Computed values

- intermetallic TaW$_6$Al [R$\bar{3}$m]: PET-OMat-S (machine-learned potential) bulk modulus K 254 GPa
- Be$_2$SbN$_3$ [Cmc2$_1$]: PET-OMat-S (machine-learned potential) bulk modulus K 162 GPa
- Li2SiS2Se [Imm2]: PET-OMAD-S (machine-learned potential) bulk modulus K 37 GPa
- CsSnSbBr$_6$ [P312]: PET-OMat-S (machine-learned potential) bulk modulus K 9 GPa
- PdB [I41/amd], on the lattice of CoB: r2SCAN bulk modulus K 820 GPa
- intermetallic RuCo$_2$NiAl$_2$ [P3m1]: LDA (remark: doubtful) bulk modulus K 227 GPa
- Mg3Y3PtAgAl [P-6, hexagonal]: MACE-MPA-0 (machine-learned potential) bulk modulus K 60 GPa
- sodium nickel oxide Na$_4$NiO$_4$ [C2/m]: PET-OMat-S (machine-learned potential) bulk modulus K 36 GPa
- Li$_2$Ga$_2$SiS$_6$ [Cc], on the lattice of Li2In2SiS6: MACE-MPA-0+D3(BJ) (machine-learned potential) bulk modulus K 29 GPa
- K2InBiI6 [R3]: PET-MAD-S 1.6 (machine-learned potential) bulk modulus K 13 GPa
- intermetallic Nb$_2$Ru [I4/mcm]: SevenNet-l3i5 (machine-learned potential) bulk modulus K 181 GPa
- intermetallic TaPd$_2$Cu [I4/mmm]: PBEsol bulk modulus K 226 GPa
- barium zirconium oxide BaZrO$_3$ [I4/mcm]: r2SCAN bulk modulus K 159 GPa
- intermetallic FePd$_2$Ga [P4/mmm]: PBEsol bulk modulus K 180 GPa
- manganese carbide Mn$_2$C [P6$_3$/mmc]: r2SCAN bulk modulus K 340 GPa
- Al$_4$NP$_2$As [Pm]: GFN1-xTB (tight binding) bulk modulus K 71 GPa
- silver calcium iodide Ag$_2$CaI$_4$ [C2/m]: PET-OMAD-S (machine-learned potential) bulk modulus K 16 GPa
- intermetallic Co$_2$Cu$_3$Au$_3$ [P2/m]: EAM (force field) bulk modulus K 137 GPa
- rubidium barium zinc sulfide Rb$_2$BaZn$_2$S$_4$ [P$\bar{1}$], P-1 order with 50% unlike pairs: PET-MAD-S 1.6 (machine-learned potential) bulk modulus K 26 GPa
- LuAsO3 [R3m]: PBEsol0+SOC bulk modulus K 85 GPa
- intermetallic Pt$_5$Pd [P4/mmm]: PET-OMat-S (machine-learned potential) bulk modulus K 231 GPa
- intermetallic Ca$_2$NiAu$_3$Ga$_4$ [P$\bar{4}$m2]: PBEsol bulk modulus K 86 GPa
- MnCo3Pt2Ni2 [P-4m2]: r2SCAN bulk modulus K 207 GPa
- La4O3 [I4/mmm]: MACE-MPA-0 (machine-learned potential) bulk modulus K 109 GPa